DFT results

| compound | space group | system | theory | result |
|---|---|---|---|---|
| Zr-Ni-In compound Zr₄NiIn | P4/mcc | under 6 GPa | PBEsol+DMFT | maximum dynamically screened moment of a d shell in the paramagnetic state 0.032 Bohr magnetons; largest instantaneous d-electron local moment 1.055 Bohr magnetons; quasiparticle mass enhancement 1.019 |
| Ta-Co-Ru-Pt compound Ta₅CoRu₅Pt | Imm2 | [010], [001] shear strain component = +6.75% | PBEsol+DMFT | maximum dynamically screened moment of a d shell in the paramagnetic state 0.270 Bohr magnetons; largest instantaneous d-electron local moment 1.502 Bohr magnetons; quasiparticle mass enhancement 1.143 |
| Ti₃CrCN | Amm2 | keeping the Ti₃MoCN lattice | PBEsol+DMFT | maximum dynamically screened moment of a d shell in the paramagnetic state 0.744 Bohr magnetons; largest instantaneous d-electron local moment 2.155 Bohr magnetons; quasiparticle mass enhancement 1.609 |
| rutile vanadium dioxide | P4₂/mnm | [110], [001] shear strain component = +2.25% | PBEsol+DMFT | maximum dynamically screened moment of a d shell in the paramagnetic state 0.686 Bohr magnetons; largest instantaneous d-electron local moment 1.589 Bohr magnetons; quasiparticle mass enhancement 2.034 |
| Co-Pt-Cu compound CoPt₂Cu₂ | P3̄m1 | [0001] axis strained uniaxially by +2.4% | PBEsol+DMFT | maximum dynamically screened moment of a d shell in the paramagnetic state 1.798 Bohr magnetons; largest instantaneous d-electron local moment 1.949 Bohr magnetons |
| Mg₂CrTaN₄ (magnesium chromium tantalum nitride) | P2/m | [100] axis strained uniaxially by -1.5% | PBEsol+DMFT | maximum dynamically screened moment of a d shell in the paramagnetic state 2.818 Bohr magnetons; largest instantaneous d-electron local moment 3.050 Bohr magnetons |
| CoPt12Ni3 | P4/mmm | - | PBEsol+DMFT | maximum dynamically screened moment of a d shell in the paramagnetic state 1.712 Bohr magnetons; largest instantaneous d-electron local moment 1.970 Bohr magnetons; quasiparticle mass enhancement 2.283 |
| Hf-Ti-Al compound Hf₄TiAl₃ | Fmmm | (001)-plane biaxial strain: +1.5% | PBEsol+DMFT | maximum dynamically screened moment of a d shell in the paramagnetic state 0.473 Bohr magnetons; largest instantaneous d-electron local moment 1.671 Bohr magnetons; quasiparticle mass enhancement 1.151 |
| V₂AlN (vanadium aluminum nitride) | P6₃/mmc | keeping the Ti₂AlN lattice | PBEsol+DMFT | maximum dynamically screened moment of a d shell in the paramagnetic state 0.336 Bohr magnetons; largest instantaneous d-electron local moment 1.897 Bohr magnetons; quasiparticle mass enhancement 1.413 |
| CuAl2O4 | Fd-3m | -0.5% uniaxial strain along [111] | PBEsol+DMFT | maximum dynamically screened moment of a d shell in the paramagnetic state 0.946 Bohr magnetons; largest instantaneous d-electron local moment 0.975 Bohr magnetons |
| NbMo2Se4Te2 | P-6m2 | +1.6% uniaxial strain along [11-20], other dimensions held | PBEsol+DMFT | maximum dynamically screened moment of a d shell in the paramagnetic state 0.277 Bohr magnetons; largest instantaneous d-electron local moment 1.771 Bohr magnetons; quasiparticle mass enhancement 1.125 |
| Nb-Co-Ir compound NbCo₂Ir | Fm3̄m | - | PBEsol+DMFT | maximum dynamically screened moment of a d shell in the paramagnetic state 1.007 Bohr magnetons; largest instantaneous d-electron local moment 1.748 Bohr magnetons; quasiparticle mass enhancement 2.701 |